Simulation summary

Compound	Symmetry	Method	Volume [Å³/atom]
tetragonal BaCuSeF	P4/nmm, #129	B3LYP	21.8